Computed values

With r²SCAN, we obtain for a Ga atom (bonded to 4 O at 1.82 to 1.91 Å) in am-InGaZnO4 (quenched structure 7, no defects) (remark: such values missed their lab check; a learned potential made the glass; the sign means little, as η is near 1) a ⁷¹Ga QCC (C_Q) of -15.8 MHz and a η (EFG) of 0.94.